First-principles data

formula; symmetry; method; result
Mg2CoNb2O8; C2/c; Boltzmann equation in the hybrid HSE06; "wave-like tunneling fraction of κ_L at room temperature from the Boltzmann transport equation with HSE06 14.02 %; HSE06 mean relative line width of the phonon modes at room temperature from the Peierls-Boltzmann equation 2.02 %"
Sr2Ru3O10; C2; Boltzmann equation in the hybrid HSE06; "wave-like tunneling fraction of κ_L at room temperature from the Boltzmann transport equation with HSE06 17.52 %; average frequency-normalised phonon broadening at room temperature at the HSE06 level 3.5 %"
Al2Ga4O9; P-3c1, no. 165; Boltzmann equation in the hybrid HSE06; "wave-like tunneling fraction of κ_L at room temperature from the Boltzmann transport equation with HSE06 6.44 %; highest-to-lowest directional ratio of lattice thermal conductivity κ_l at room temperature obtained by solving the BTE with HSE06 1.32; κ_L along the lowest-κ direction at room temperature (HSE06, BTE) 10.90 W m⁻¹ K⁻¹; HSE06 mean relative line width of the phonon modes at room temperature from the Peierls-Boltzmann equation 1.60 %; average lattice thermal conductivity at room temperature (HSE06) 12.04 W m⁻¹ K⁻¹"
MgPt3O6; Cmmm; Boltzmann equation in the hybrid HSE06; "wave-like tunneling fraction of κ_L at room temperature from the Boltzmann transport equation with HSE06 0.57 %; highest-to-lowest directional ratio of lattice thermal conductivity κ_l at room temperature obtained by solving the BTE with HSE06 1.88; κ_L along the lowest-κ direction at room temperature (HSE06, BTE) 23.59 W m⁻¹ K⁻¹; HSE06 mean relative line width of the phonon modes at room temperature from the Peierls-Boltzmann equation 0.93 %; average lattice thermal conductivity at room temperature (HSE06) 33.83 W m⁻¹ K⁻¹"